First-principles data

crystal  space group  functional  distance from the electrons' edge to the other spin's [eV]  electrons' distance to the next band at their edge [eV]  holes' least distance to the next band, among the states near their edge [eV]  hole mass in the lightest direction [mₑ]  hole mass in the heaviest direction [mₑ]  distance from the holes' edge to the other spin's [eV]
GaTeCl  Pbca, orthorhombic  a calculation of effective masses (r2SCAN on HSE06+D3's structure, without spin-orbit coupling)  0.00  0.20  0.00  0.70  3.11  0.00
Al(SeO4)F  C2/c, monoclinic  a calculation of effective masses (r2SCAN on HSE06's structure, without spin-orbit coupling)  0.00  0.92  0.18  2.18  8.04  0.00
LiZnGaO3  C222  a calculation of effective masses (r2SCAN on HSE06's structure, without spin-orbit coupling)  0.00  3.63  0.02  2.00  3.56  0.00